[r2SCAN] Na2ZrTeO6 (P21/c), (110) surface: E_vac − E_VBM = 5.66 eV
[HSE06] AuO2Y (P6_3/mmc): calculated band gap = 3.65 eV